Computed values

| Compound | System | Theory | Remark | Result |
|---|---|---|---|---|
| otherwise adsorbate-free GaN(10-10) surface | reaction CH3* + H* → CH2* + H2(g) (elimination from an adsorbed fragment; the group's H leaves with the other site's H) at two bonded surface atoms (Ga-CH3 and N-H), 1.32 nm² cell | ωB97M-V//r2SCAN+rVV10 | not checked against measurements | ΔE$_{r}$ at the best site identified, products at infinite separation 2.76 eV |
| the reaction Ru(acac)3* + H* → Ru(acac)2* + Hacac* on Ru(10-15) | Hacac: acetylacetone (enol), acac: acetylacetonate | r2SCAN+rVV10//rev-vdW-DF2 | this method puts whole depositions too far uphill | reaction energy at infinite separation of the adsorbed species -1.00 eV |